HfWSbP (space group Imm2, No. 44), +1.2% biaxial strain in the (001) plane by DFT-PBE => volume 19 Å³/atom
AuInSn intermetallic (space group Amm2, No. 38), +2% uniaxial strain along [001] by DFT (r2SCAN) => volume 25 Å³/atom